{"compound": "InGa₃Te₂SeS", "space_group": "Cm, No. 8", "method": "r2SCAN+D4", "remark": "doubtful: it includes the strain energy of another functional's geometry", "energy of mixing from In4Te2SeS and Ga4Te2SeS in the Cm structure [meV/atom]": 41.49}